DFT results

rev-vdW-DF2 gives an adlayer of Me-amd on Si-terminated CoSi2(111) (1.49 nm² cell, Me-amd: N,N'-dimethylacetamidinate) (remark: not checked against measurements) an average formation energy per adsorbate at a coverage of 0.7 nm⁻², relative to gas-phase CH4, NH3 and H2 of 2.96 eV, an average formation energy per adsorbate at a coverage of 1.3 nm⁻², relative to gas-phase CH4, NH3 and H2 of 3.09 eV, an average formation energy per adsorbate at a coverage of 2.0 nm⁻², relative to gas-phase CH4, NH3 and H2 of 3.17 eV, an average formation energy per adsorbate at a coverage of 2.7 nm⁻², relative to gas-phase CH4, NH3 and H2 of 3.29 eV and an average formation energy per adsorbate at a coverage of 3.4 nm⁻², relative to gas-phase CH4, NH3 and H2 of 3.45 eV. RPBE//rev-vdW-DF2 predicts that an adlayer of atomic F on Al-terminated RuAl(100) (1.07 nm² cell) (remark: not checked against measurements; the surface itself rearranges) has an average formation energy per adsorbate with respect to F2 gas, 11.2 adsorbates/nm² of -4.03 eV, an average formation energy per adsorbate with respect to F2 gas, 13.0 adsorbates/nm² of -3.94 eV and an average formation energy per adsorbate with respect to F2 gas, 14.9 adsorbates/nm² of -3.82 eV.